Computed values

When a neutral Y vacancy (site 2 of 2) in Y3Sc4N7 (R-3m) (42-atom cell) is calculated with DFT (PBEsol) (remark: doubtful: it relaxed to a cell whose proportions differ from the given one's by over 8%), the net spin magnetisation per cell is 1.875 Bohr magnetons and the largest local spin magnetic moment μ_spin is 0.237 Bohr magnetons.
When a (11-20) slab of NaTl2CrCl6 (P-3m1, trigonal) (10.3 Å thin film) is calculated with DFT (r2SCAN), the ionization energy is 6.96 eV.
When MnCoFe6Pt2Ni6 (Cm, monoclinic) is calculated with hybrid DFT (HSE06), the calculated energy band gap is 0.00 eV.
We ran DFT (PBEsol) on a (101) thin film of PtAl4Ge (film thickness ~14 Å, plane indexed on the ordered lattice, In replacing the outermost Al atoms) and found that its calculated energy band gap is 0.00 eV.
We ran hybrid DFT (HSE06) on CaZn3Ta4N4O8 (P-42m) (remark: doubtful: the cell and its end members may not have kept one structure) and found that its energy of mixing ΔE_mix (reference states: CaTaNO2 and ZnTaNO2, both in space group I4/mcm) is 3.138 meV/atom.
We ran PET-OMAD-S+D3(BJ) (machine-learned potential) on a free-standing 2D crystal of BiSbTe3 (P2_1/m, monoclinic) (2-layer stack) and found that its cleaving energy is 0.76 J m⁻².
When Al2SnI6 (R3) is calculated with DFT (LDA) (remark: doubtful: it includes the strain energy of another functional's geometry), the heat of formation is -0.84 eV per atom.
We ran HISS on a (010) slab of AcCN2F (P2_1/m, monoclinic) (8.2 Å thin film) and found that its electron affinity (EA) is 0.95 eV.
When W substituting for V in D022 VPd3 (I4/mmm) (1 in 8) is calculated with TASK (remark: doubtful), the net spin magnetisation per cell is 13.91 Bohr magnetons.
We ran MACE-MPA-0 (machine-learned potential) on MgZnHfO4 (Cm, monoclinic) and found that its heat of formation is -2.80 eV per atom.
When KRb3AuBr2Cl (Pm, monoclinic) is calculated with DFT (PBEsol) (remark: doubtful), the mh* (harmonic average over directions) is 2.094 m₀.
When a neutral Al-on-Sb antisite (site 7 of 7) in Ga7AlAsSb7 (R3m) (48-atom cell) is calculated with hybrid DFT (HSE06), the calculated gap between the highest occupied and lowest unoccupied levels is 0.000 eV.